compound, space group, case, measured, functional, remark, result
FeCoB, "Fmmm, No. 69", "(110) face, 5.3 Å thick", -, DFT (PBEsol), -, γ_surf 3.05 J m⁻²
4H-Cu, -, "neutral O in an interstitial position, 36-atom simulation cell", -, rSCAN, -, density of electronic states g(E) within roughly 0.4 eV on either side of the Fermi level 0.268 states/eV per atom
RuIr, "P-6m2, No. 187", "Fe at the Ru position, 8.33% Fe substitution", -, DFT (PBEsol), -, density of electronic states g(E) within roughly 0.4 eV on either side of the Fermi level 0.946 states/eV per atom; spin polarisation of the electronic states near the Fermi level 1.72 %; net spin magnetic moment per cell 2.274 μ_B; largest single-site spin moment (m_max) 2.258 μ_B
gamma-SnF2, "P41212, No. 92", "(001) face, 6.1 Å thick", -, SevenNet-l3i5 (machine-learned potential), -, γ_surf 0.32 J m⁻²
HfRhSi, "P-62m, No. 189", -, -, SCAN, doubtful: it includes the strain energy of another functional's geometry, formation energy from the elements -1.12 eV atom⁻¹
chalcopyrite Ga2PAs, -, "(110) face, 17.7 Å thick", -, DFT (r2SCAN), -, electron affinity 4.13 eV
LaB6, "Pm-3m, No. 221", "Sr at the La position, 1 in every 8 substituted", -, DFT (r2SCAN), -, substitutional energy 0.74 eV
GeSe2, "Fdd2, No. 43", -, "GeSe2 (amorphous, glass): optical gap = 2.24 eV (approximate)", PBE0, -, theoretical largest energy gap near the Fermi level 3.155 eV; theoretical E_gap (HOMO-LUMO) 3.155 eV
PdNiGe2, "Pmn21, No. 31", "(100) face, 5.3 Å thick", -, DFT (PBEsol), -, γ_surf 1.40 J m⁻²
CsCNS, Pnma, "B substituting for C, 12.5% B", -, DFT (LDA), -, net spin magnetic moment per cell 1 μ_B; largest single-site spin moment (m_max) 0.549 μ_B
zincblende ScN, -, -, -, DFT (r2SCAN), -, lattice parameter a 4.872 Å
Pt3S2Se4, "P3m1, No. 156", -, -, DFT (LDA), -, density of electronic states g(E) within roughly 0.4 eV on either side of the Fermi level 0.211 states/eV per atom